| Compound | Space group | Case | Functional | Remark | Result |
|---|---|---|---|---|---|
| hexagonal La₂O₃ | - | Ge replacing La neighboring N replacing O, charge +3, spin 1/2, on the O site with 4 La at a mean 2.39 Å, about C1 symmetry, nucleus: La with 6 O at 2.29 to 2.76 Å and 1 N at 2.71 Å, 2.71 Å from the atom with the most spin | DD-PBE0 on HSE06 geometries | - | atomic spin population (Voronoi partitioning) 0.004 electrons |
| monoclinic HfO₂ | - | C replacing O neighboring La replacing Hf, charge 0, spin 1/2, on the O site with 4 Hf at a mean 2.20 Å, about C1 symmetry, nucleus: Hf with 6 O at 2.02 to 2.21 Å and 1 C at 2.49 Å, 2.49 Å from the atom with the most spin | hybrid DFT (HSE06) | - | atomic spin population (Voronoi partitioning) 0.059 electrons; atomic s spin population ρ_s (PAW sphere) 0.002 electrons; p contribution to the site's PAW-sphere spin magnetisation 0.007 electrons; N_d↑ − N_d↓ in the atom's PAW sphere 0.032 electrons |
| 4H-SiC | P63mc | Be on Si's site, 4H polytype, charge 0, spin 1, on the hexagonal site of Si, about Cs symmetry, nucleus: Si with 4 C at 1.87 to 1.89 Å, 1.87 Å from the atom with the most spin, mean of 2 alike | r2SCAN on HSE06 geometries | - | atomic spin population (Voronoi partitioning) -0.001 electrons |
| MgO | Fm3̄m, no. 225 | Ti replacing Mg neighboring a vacancy on the Mg sublattice, charge -1, spin 1/2, about Cs symmetry, nucleus: Ti with 6 O at 1.95 to 2.17 Å, part of the defect and with the most spin | DD-PBE0 on HSE06 geometries | - | atomic spin population (Voronoi partitioning) 0.896 electrons |
| hafnon (HfSiO₄) | - | Ti replacing Hf neighboring a vacancy on the Si sublattice, charge -1, spin 1/2, about C2v symmetry, nucleus: Hf with 8 O at 2.12 to 2.18 Å, 2.14 Å from the atom with the most spin | PBEsol on HSE06 geometries | - | atomic spin population (Voronoi partitioning) -0.014 electrons |
| monoclinic ZrO2 | P21/c | Sc on Zr's site next to Sc on Zr's site, charge -1, spin 1/2, about C1 symmetry, nucleus: Sc with 7 O at 2.06 to 2.35 Å, part of the defect, 2.19 Å from the atom with the most spin | r2SCAN on HSE06 geometries | this charge is never the stable one | atomic spin population (Voronoi partitioning) -0.011 electrons |
| 2H-AlN | - | Si replacing Al neighboring a vacancy on the Al sublattice, charge 0, spin 1, about C1 symmetry, nucleus: Si with 4 N at 1.69 to 1.80 Å, part of the defect, 5.01 Å from the atom with the most spin | DD-PBE0 on HSE06 geometries | - | atomic spin population (Voronoi partitioning) 0.000 electrons |
| diamond cubic Si | Fd3̄m, no. 227 | Au at a substitutional site neighboring Ga at a substitutional site, charge 0, spin 1, about C3v symmetry, nucleus: Si with 4 Si at 2.35 to 2.36 Å, 5.94 Å from the atom with the most spin, mean of 6 alike | r2SCAN on HSE06 geometries | the ground state is unsure | atomic spin population (Voronoi partitioning) 0.033 electrons |